clean GaSb(110), reaction SiH4(g) → SiH3* + H* (dissociative adsorption; SiH3 goes to the Ga atom and H to the Sb atom) at two bonded surface atoms (bare Ga and bare Sb), 1.58 nm² cell / r²SCAN+rVV10 / transition-state Bader charge of the reacting Sb atom -0.16 e / transition-state Bader charge of the reacting Ga atom 0.34 e / transition-state Bader charge of the reacting Si atom 2.09 e / transition-state Bader charge of the reacting H atom -0.31 e